First-principles data

Task: estimate the LDA+U result for tetragonal ordered ZnS0.5Te0.5 (P-4m2) (remark: without LO-TO splitting).
Answer: ω_max(Γ) 274 1/cm

Q: What does PET-OMat-S (machine-learned potential) give for SnGeSi (Cm) (+1.6% biaxial strain in the (100) plane)?
A: The volume per atom is 27.0 Å^3/atom.